Computed values

| compound | symmetry | case | method | remark | result | expt. |
|---|---|---|---|---|---|---|
| ordered Mg₀.₅Cd₀.₅O | No. 33 | temperature: 900, bands: hse06, carriers: electrons, doping: 19 | AMSET without the carriers' screening of phonons (r2SCAN's bands fitted to HSE06's, with spin-orbit coupling) | - | mobility of electrons at 900 K by AMSET 15 cm²/(V s); mobility of electrons at 900 K by AMSET along the second-best axis 15 cm²/(V s); share of polar phonons in the pure crystal's scattering of electrons at 900 K 90 %; rate at which polar phonons scatter electrons in the pure crystal at 900 K 303.6 per ps; mobility with 10¹⁹ electrons per cm³ at 900 K by AMSET 14 cm²/(V s); conductivity with 10¹⁹ electrons per cm³ at 900 K by AMSET 22 S/cm | - |
| Al₅NbTi₂ | No. 139 | - | DFT-r2SCAN | - | formation energy -0.43 eV per atom | - |
| MoO₃Y | No. 62 | - | r2SCAN+U, at 300 K with vibrations | - | volume at 300 K with vibrations by r2SCAN+U 12.49 Å³ per atom | - |
| ordered CdSe₀.₂S₀.₈ | No. 82 | (121)-oriented surface | r2SCAN+rVV10 | may be polar | surface energy 0.74 J/m² | - |
| CdI₄Li₂ | No. 62 | (100)-oriented surface | r2SCAN+rVV10 | - | surface energy 0.18 J/m² | - |
| tetragonal Cu₂S | - | - | B3LYP | - | magnetic moment 0.00 μB per atom | - |
| EuGd₂Se₄ | No. 122 | - | DFT-r2SCAN | - | formation energy -2.19 eV per atom | - |
| Na3Sr2SbO6 | C2/m | - | HSE06, on the structure from PBE0, of the electrons alone, at long wavelengths | - | refractive index in HSE06 1.724; birefringence in HSE06 0.104 | - |
| ordered ZnSn₀.₅Ge₀.₅P₂ | No. 82 | - | DFT-r2SCAN | - | lattice thermal conductivity along a at 300 K by the Boltzmann equation in r2SCAN 32.77 W/(m K); lattice thermal conductivity along b at 300 K by the Boltzmann equation in r2SCAN 32.77 W/(m K); lattice thermal conductivity along c at 300 K by the Boltzmann equation in r2SCAN 32.04 W/(m K); free path beyond which half of the heat is carried at 300 K by the Boltzmann equation in r2SCAN 437.6 nm; mean lattice thermal conductivity with one isotope of each element at 300 K by the Boltzmann equation in r2SCAN 35.61 W/(m K); share of the heat-carrying phonons' scattering that is by four-phonon collisions at 300 K by the Boltzmann equation in r2SCAN 9.5 % | - |
| Ca₅Rh₂ | No. 15 | - | DFT-r2SCAN | - | product of λ and the phonons' mean square energy 33.6 meV²; logarithmic mean energy of the phonons that couple in r2SCAN, with any correction for spin-orbit coupling 11.0 meV | - |
| ordered Hf₀.₅Ti₀.₅Se₂ | No. 10 | - | r2SCAN+rVV10 | - | volume 23.7 Å³ per atom | - |
| Ni2V2O7 | P21/c | - | r2SCAN+U | - | share of the positive part of the expansion at 300 K that modes with a negative Grüneisen parameter cancel, by r2SCAN+U 0.00 %; mean linear thermal expansion at 300 K in the full quasi-harmonic approximation by r2SCAN+U 6.9 10⁻⁶/K; product of Young's modulus and the square of r2SCAN+U's mean linear expansion at 300 K 6.8 J/(m³ K²) | - |
| B₂Ta₃ | No. 127 | - | r2SCAN+rVV10, from the optical spectrum | - | plasma energy of the free electrons 4.79 eV | - |
| BeGeP₂ | No. 122 | - | at 0 K, r2SCAN | - | largest clamped Pockels coefficient r 1.20 pm/V; clamped n³r over the permittivity along the field in the best direction 3.31 pm/V; largest clamped n³r 35.6 pm/V | - |
| grattarolaite (Fe₃O₇P) | - | - | PBEsol+DMFT at 600 K with no U on the anions | - | photon energy at which an insulator's absorption reaches 5 per μm by DMFT 4.0 eV; absorption coefficient at 633 nm by DMFT 0.0 per μm; reflectance at 633 nm by DMFT 8 %; gap of the paramagnet in DMFT's optics 3.4 eV; solar absorptance of an insulator's 200 nm film by DMFT 1 % | - |
| perovskite HoO₃V | - | - | Boltzmann equation in r2SCAN+U | - | share of the lattice thermal conductivity that is tunnelling between modes at 300 K by the Boltzmann equation in r2SCAN+U 6.61 %; mean width of the phonons, as a share of their frequency, at 300 K by the Boltzmann equation in r2SCAN+U 1.87 % | - |
| Ba₈Mn₈O₂₁ | No. 6 | - | r2SCAN+U | - | shear modulus 63 GPa; Young's modulus 158 GPa | - |
| Ca3Pd2 | I4/mmm | - | r2SCAN+rVV10 | - | bulk modulus 41 GPa | - |
| AcGaN | No. 166 | - | DFT-r2SCAN | - | bulk modulus 87 GPa | - |
| Nb₄O₉Sr₂Ta | No. 123 | - | r2SCAN+rVV10 | - | density 7.04 g/cm³; energy above competing phases 2 meV/atom; cohesive energy 6.93 eV/atom; states at Fermi level 0.14 per eV per atom | - |
| Cu₂GeMgSe₄ | No. 121 | - | AMSET without the carriers' screening of phonons (r2SCAN's bands fitted to HSE06's, with spin-orbit coupling) | - | Seebeck coefficient with 10¹⁹ electrons per cm³ at 900 K by AMSET -232 μV/K; rate at which polar phonons scatter electrons in the pure crystal at 900 K 48.9 per ps; share of polar phonons in the pure crystal's scattering of electrons at 900 K 90 % | - |
| AsSSc₂ | No. 141 | - | DFT-r2SCAN | - | bulk modulus 97 GPa | - |
| HfN₆Sc₈ | No. 148 | - | Meep, on r2SCAN | - | wire-grid extinction ratio at 365 nm 7.4 dB; wire-grid transmittance at 365 nm 66 % | - |
| cubic CdF₂ | - | - | DFT-r2SCAN | - | electronic permittivity by r2SCAN 2.65 | electronic permittivity = 2.4 (fluorite) |
| CaSrZn₃ | No. 63 | - | DFT-r2SCAN | - | phonon-limited resistivity at 300 K 28.3 μΩ cm | - |
| As₄BeMgSi₂ | No. 82 | - | strained cells' stresses (r2SCAN) | - | longitudinal modulus, as AMSET was given it 132 GPa | - |
| InSc₄Zn₃ | No. 166 | - | DFT-r2SCAN | - | density 5.24 g/cm³; energy above competing phases 11 meV/atom; cohesive energy 3.29 eV/atom; states at Fermi level 0.80 per eV per atom | - |
| Cu₇Ga₃Li₂ | No. 139 | - | linear response in r2SCAN | - | electron-phonon coupling λ 0.37 | - |
| Li₃TbTe₃ | No. 148 | (0001)-oriented surface | DFT-r2SCAN | 4f levels left out | ionization energy 4.83 eV | - |
| Ca₃CoNb₂O₉ | No. 14 | (010)-oriented surface | DFT-r2SCAN | perhaps lowered by a distortion | surface energy 1.15 J/m² | - |
| mullite-type Bi₂Ga₄O₉ | - | - | G0W0@r2SCAN | - | theoretical excess of the least direct gap over the band gap by G0W0, before the exciton 0.02 eV | - |
| MoZn₇ | No. 225 | - | DFT-r2SCAN | - | magnetic moment 0.00 μB per atom | - |